Simulation summary

Task: estimate the PBEsol result for BaVO2H (P4/mmm).
Answer: electronic density of states near the Fermi level (within about 0.4 eV) 0.485 states/eV per atom and maximum local spin moment 1.013 μB

Task: estimate the PBEsol result for a free-standing 2D crystal of Pb2SSe (-0.8% biaxial strain in its plane).
Answer: energy difference ΔE with respect to the unstrained lattice 1.579 meV per atom and average in-plane stress (tensile positive) -0.673 N/m

Task: estimate the HSE06 result for Pb5STe2Se2 (Imm2) (+1.5% uniaxial strain along [010]).
Answer: atomic volume 31 Å³ per atom

Task: estimate the LDA result for TaPd (#123).
Answer: electronic density of states near the Fermi level (within about 0.2 eV) 0.724 states/eV per atom and average electron speed at the Fermi level 5.533 10⁵ m/s

Q: What does N12 give for Nb10Mo (#12)?
A: The electronic density of states near the Fermi level (within about 0.4 eV) is 1.335 states/eV per atom.

Task: estimate the rev-vdW-DF2 result for AgAuBr4 (#12).
Answer: atomic volume 30 Å³ per atom

Q: What does BLYP give for BaVCl6 (#148) (spins 120° spiral)?
A: The calculated bandgap is 0.1 eV.

Task: estimate the rev-vdW-DF2 result for N (#12) (remark: doubtful: two programs disagree under rev-vdW-DF2).
Answer: atomic volume 21 Å³ per atom